DFT results

formula	space group	theory	average volume per atom [Å³/atom]
orthorhombic NbSbO₅	Cmc2₁, #36	SevenNet-0 (machine-learned potential)	15